{"formula": "Gd7BiNb8O32", "sg": "C2", "case": "share: 15", "xc": "HSE06 with 15% exact exchange", "band gap by HSE06 with 15% exact exchange [eV]": 4.18}